Simulation summary

diamond(100)-(2×1), with one H on each dimer atom, after replacing 1.0 H per nm² by Cl, reaction H(surface) + 1/2 Cl2(g) → Cl(surface) + 1/2 H2(g), 1.01 nm² cell by r2SCAN+rVV10 (remark: this method missed its lab check on metals) → ΔE<sub>r</sub> averaged over coverage from 0 to this value -0.39 eV
beta-gallium oxide, nearest-neighbor C<sub>O</sub>–Vac<sub>O</sub> pair, charge -1, spin 1/2, on the O site with 3 Ga at a mean 1.91 Å and the O site with 4 Ga at a mean 2.01 Å, about Cs symmetry, nucleus: O with 3 Ga at 1.83 to 1.95 Å, 4.31 Å from the atom with the most spin by HSE06 hybrid DFT (remark: this charge is never the stable one) → ¹⁷O HFC principal value A<sub>ii</sub> (lowest in magnitude) -5.65 MHz, intermediate-magnitude principal value of the ¹⁷O hyperfine tensor -5.68 MHz, oxygen-17 hyperfine interaction tensor eigenvalue farthest from zero -7.87 MHz, core-polarization contribution to the ¹⁷O isotropic hyperfine coupling constant 0.44 MHz